DFT results

Q: What does r2SCAN+rVV10//rev-vdW-DF2 give for the reaction CN* → C* + N* on Al/Cu-terminated η2-CuAl(001) (axes b < c < a) (remark: the same calculation in rev-vdW-DF2 missed its lab check)?
A: The activation barrier relative to the adsorbed reactant is 3.01 eV.

Task: estimate the r2SCAN+rVV10//rev-vdW-DF2 result for the fragmentation of surface-bound AlH(CH3)2 into surface-bound AlH(CH3) and CH3 on NiAl(110) with Al/Ni termination and a pre-existing Ni adlayer of 22.4 atoms nm⁻² (A = 0.94 nm²) (remark: the same calculation in rev-vdW-DF2 missed its lab check on clean surfaces' barriers; the surface itself rearranges; may include the slab's own magnetism; the program warned about an electronic state; the layer rearranges into a higher form than its reference, and a lower one may exist; an adsorbed state may be short-lived; it may split as it lands).
Answer: activation barrier relative to the adsorbed reactant 0.33 eV

Task: estimate the rev-vdW-DF2 result for the reaction chd* → cyclo[CH2CHCHCHCHCH]* + H* on Ru(0001) precovered with 1.3 dmbd per nm² (1.59 nm² cell, chd: 1,3-cyclohexadiene, dmbd: 2,3-dimethylbutadiene) (remark: this method missed its lab check on clean surfaces' barriers).
Answer: activation barrier relative to the adsorbed reactant 0.01 eV

Task: estimate the optB88-vdW//rev-vdW-DF2 result for the elementary step HI* → H* + I* on F/Ir(111) (F precoverage 13.6 nm⁻²) (A = 1.03 nm²) (remark: the same calculation in rev-vdW-DF2 missed its lab check on clean surfaces' barriers; an adsorbed state may be short-lived).
Answer: activation barrier relative to the adsorbed reactant 0.29 eV

Q: What does RPBE//rev-vdW-DF2 give for the reaction CH3C(CH2)NCCH3* → CH3CNC(CH2)CH2* + H* on Co/Si-terminated CoSi2(110) (remark: the surface itself rearranges)?
A: The activation barrier relative to the adsorbed reactant is 0.81 eV.

Q: What does optB88-vdW//rev-vdW-DF2 give for the reaction Ti(N(CH3)2)2(Cp)* → Ti(N(CH3)2)2* + (Cp)* on Si/Ti-terminated C54-TiSi2(131) (axes a < b < c) (remark: the same calculation in rev-vdW-DF2 missed its lab check)?
A: The activation barrier relative to the adsorbed reactant is 2.01 eV.

Task: estimate the rev-vdW-DF2 result for the reaction Mo((CH3)3CN)2* → Mo(CH3C(CH2)(CH3)N)((CH3)3CN)* + H* on Si-terminated Mo5Si3(110) (remark: this method missed its lab check).
Answer: activation barrier relative to the adsorbed reactant 1.50 eV

Q: What does rev-vdW-DF2 give for *BH3 → *BH2 + *H on Mo(321) predosed with iodine to 6.3 atoms nm⁻² (A = 1.11 nm²) (remark: this method missed its lab check on clean surfaces' barriers)?
A: The activation barrier relative to the adsorbed reactant is 0.16 eV, the activation barrier for the back reaction starting from separately adsorbed products is 0.72 eV and the TS energy shift, covered minus clean surface, gas-referenced is 0.79 eV.

Q: What does r2SCAN+rVV10//rev-vdW-DF2 give for the reaction Mo(CH3C(CH2)(CH3)N)((CH3)3CN)* → Mo((CH3)3CN)* + CH3C(CH2)(CH3)N* on Mo/Si-terminated tetragonal MoSi2(110) (remark: the same calculation in rev-vdW-DF2 missed its lab check)?
A: The activation barrier relative to the adsorbed reactant is 1.51 eV.

Task: estimate the optB88-vdW//rev-vdW-DF2 result for the reaction Si2H6* → SiH3SiH2* + H* on Ru/Si-terminated CsCl-type RuSi(110) precovered with 14.4 Si per nm² (0.97 nm² cell) (remark: the same calculation in rev-vdW-DF2 missed its lab check on clean surfaces' barriers).
Answer: activation barrier relative to the adsorbed reactant 0.71 eV and ETS relative to the gas-phase reactant 0.25 eV

Q: What does RPBE//rev-vdW-DF2 give for the loss of one H atom from adsorbed Hf(NH3)F2 to the Hf/N-terminated HfN(100) surface, leaving Hf(NH2)F2* and H* (remark: the barrier may be too low, as DFT didn't follow the whole path)?
A: The activation barrier relative to the adsorbed reactant is 0.63 eV.

Q: What does r2SCAN+rVV10//rev-vdW-DF2 give for the reaction Ru(C6H6)(chd)* → Ru(chd)* + C6H6* on Al-terminated RuAl(100) precovered with 16.1 H per nm² (1.61 nm² cell, chd: 1,3-cyclohexadiene) (remark: the same calculation in rev-vdW-DF2 missed its lab check on clean surfaces' barriers; DFT didn't follow the whole path)?
A: The activation barrier relative to the adsorbed reactant is 1.26 eV.

Task: estimate the optB88-vdW//rev-vdW-DF2 result for the reaction Zr(CH2)(CH3)Cp2* → Zr(CH3)Cp2* + CH2* on Al-terminated D023-ZrAl3(110) (remark: the same calculation in rev-vdW-DF2 missed its lab check; the barrier may be too low, as DFT didn't follow the whole path).
Answer: activation barrier relative to the adsorbed reactant 1.16 eV

Task: estimate the RPBE//rev-vdW-DF2 result for c-[C(CHC)CH(O)CHCCH]* → CHCCHCH(O)CCHC* on Rh(100).
Answer: activation barrier relative to the adsorbed reactant 0.67 eV

Task: estimate the rev-vdW-DF2 result for dissociation of adsorbed CH2CHCH2 into CH2CHCH* and H* on Al-terminated Ni2Al3(10-11) (remark: this method missed its lab check).
Answer: activation barrier relative to the adsorbed reactant 1.32 eV

Task: estimate the RPBE//rev-vdW-DF2 result for the reaction Al(CH3CH(CH2)CH3)3I* → Al(CH3CH(CH2)CH3)2I* + CH3CH(CH2)CH3* on Al/Cu-terminated θ-CuAl2(101) (remark: an earlier saddle may be higher; only an estimate, as no saddle converged).
Answer: activation barrier relative to the adsorbed reactant 0.47 eV